First-principles data

formula & space group & theory & atomic volume [Å³/atom] \\
\hline
trigonal ordered Cd0.5Zn0.5Se & P3m1, No. 156 & PBEsol & 25.2 \\